crystal & symmetry & functional & result \\
\hline
Re₄S₄Se₃Te & #156 & PBE+D3(BJ) & volume 18.7 Å³/atom \\
Sn₃ZnO₄ & #25 & PBE+D3(BJ) & longest distance from O to its first shell of neighbours 2.244 Å \\